Calculated properties

Compound; Symmetry; Case; Functional; Remark; ΔE_sub [eV]
Cd6S5Se; R3, no. 146; substitutional In impurity at the Cd site (site 1 of 4), 1 of 12 replaced; optB86b-vdW; doubtful: it includes the strain energy of another functional's geometry; 0.88
Zn5S3Te2; R3m, no. 160; substitutional P impurity at the S site (site 3 of 3), 1 of 12 replaced; DFT-LDA; doubtful: it includes the strain energy of another functional's geometry; 1.54
D022 NbAl3; I4/mmm; Bi substituting for Nb, 1 in 9; optB88-vdW; doubtful: it includes the strain energy of another functional's geometry; 5.51
Pb6Se5Te; P-3m1, no. 164; substitutional Na impurity at the Pb site (site 1 of 3), 1 of 18 replaced; revTPSS; doubtful: it includes the strain energy of another functional's geometry; -0.60
PtAlO4; I41md; N substituting for O (next to 2 Al and 1 Pt), 1 in 16; r2SCAN+D3(BJ); -; 4.05
MnFe2Ni2; R-3m, no. 166; substitutional Ru impurity at the Fe site, 1 of 14 replaced; AM05; doubtful: it includes the strain energy of another functional's geometry; 0.41
PtAgCu2; P4/mmm, no. 123; substitutional Ni impurity at the Ag site, 1 of 8 replaced; r2SCAN meta-GGA; -; 0.49
La4Ga2Al; R-3m; Cu substituting for Ga, 1 in 8; HSE06 hybrid DFT; -; 0.95
Sn2HfF8; -; substitutional Pb impurity at the Sn site in a sheet, 1 of 8 replaced; HSE06 hybrid DFT; -; -0.24
K2H6PbO6; R-3, no. 148; substitutional Se impurity at the O site, 1 of 24 replaced; r2SCAN+rVV10; doubtful: it relaxed to a cell whose proportions differ from the given one's by over 8%; 2.89
Fe2Co3Pt3; Pmmm; Al substituting for Fe, 1 in 8; r2SCAN meta-GGA; -; -1.20
Ba3Zr2PbO9; P-3m1, no. 164; substitutional Ta impurity at the Zr site, 1 of 6 replaced; GGA-PBEsol; -; 1.56
Nb6IrSn; Pm-3, no. 200; substitutional As impurity at the Sn site, 1 of 4 replaced; LAK; doubtful: it includes the strain energy of another functional's geometry; -0.61
Ba3SiO5 (tribarium silicate); I4/mcm, no. 140; substitutional Bi impurity at the Ba site (10-fold site), 1 of 12 replaced; r2SCAN meta-GGA; -; 5.67
Sn3Ge13; Cm, no. 8; substitutional Tl impurity at the Sn site (site 3 of 3), 1 of 6 replaced; r2SCAN+SOC; doubtful: it includes the strain energy of another functional's geometry; 0.90
In2NP; P3m1, no. 156; substitutional As impurity at the N site (site 1 of 3), 1 of 9 replaced; r2SCAN+D3(BJ)-ATM; -; -0.96
Ti2Pt3Cu3; R32, no. 155; substitutional Zn impurity at the Pt site, 1 of 12 replaced; HSE06 hybrid DFT; doubtful: it includes the strain energy of another functional's geometry; 1.07
K3GeSe3; C2/m, no. 12; substitutional Pb impurity at the Ge site, 1 of 4 replaced; GGA-PBEsol; -; 0.93
θ-manganese mononitride; I4/mmm, no. 139; substitutional Ni impurity at the Mn site, 1 of 16 replaced; HSE06 hybrid DFT; -; 0.87
Ca6PtO8; Fm-3m, no. 225; substitutional S impurity at the O site (6-fold site), 1 of 32 replaced; GGA-PBEsol; -; 4.01
CsRb4Br5; Immm, no. 71; substitutional Ba impurity at the Rb site (site 2 of 2), 1 of 12 replaced; vdW-DF3-opt2; doubtful: it includes the strain energy of another functional's geometry; 0.61
pyrite-type palladium diselenide; -; substitutional Hf impurity at the Pd site, 1 of 8 replaced; TM; doubtful: it includes the strain energy of another functional's geometry; -1.55
BaZnP2O7; P-1; Sr substituting for Ba, 1 in 4; MACE-MPA-0 (machine-learned potential); -; 0.20
Sr5Ag2In; Fmmm, no. 69; substitutional Ba impurity at the Sr site (9-fold site), 1 of 20 replaced; r2SCAN+SOC; doubtful: it includes the strain energy of another functional's geometry; 0.11